[r2SCAN] BaGa3SbO5 [P-1, triclinic]: energy of formation = -2.0 eV per atom
[r2SCAN+rVV10] MnZn2Ga2P4 [Pbcm, orthorhombic]: energy of formation = -0.3 eV per atom
[r2SCAN] Ba2LaTaO6 [Fm-3m, cubic]: energy of formation = -3.4 eV per atom
[r2SCAN+rVV10] Sc2S3 [C2/m, monoclinic]: energy of formation = -2.2 eV per atom [measured: Sc2S3 (Fddd): formation enthalpy -1171.5 kJ/mol (298 K)]
[r2SCAN] Zr2GeO2 [P-1, triclinic]: energy of formation = -2.5 eV per atom
[r2SCAN] Mn2GaPo [P4/nmm, tetragonal]: energy of formation = -0.2 eV per atom
[r2SCAN+rVV10] BiAl3O6 [Cmc21]: energy of formation = -2.9 eV per atom
[PBEsol] L21 Au2MnIn: energy of formation = 0.0 eV per atom
[B3LYP] Mg2TaN3 [Immm, orthorhombic]: energy of formation = -1.2 eV per atom
[r2SCAN+U] La2CuAlO6 [P21/c, monoclinic]: energy of formation = -3.0 eV per atom
[PBEsol] RhB [P63/mmc]: energy of formation = -0.4 eV per atom
[r2SCAN+U] Ag3NiNbO5 [P-1, triclinic]: energy of formation = -1.4 eV per atom
[r2SCAN+rVV10] FrCuTe3Se [P212121]: energy of formation = -0.4 eV per atom
[r2SCAN] (CO2)3(Cl2) [R-3c, rhombohedral]: energy of formation = -1.1 eV per atom
[r2SCAN+rVV10] CuAl2SbO6 [P63/mcm, hexagonal]: energy of formation = -2.0 eV per atom
[r2SCAN+rVV10] AsTeBr [F-43m, cubic]: energy of formation = -0.2 eV per atom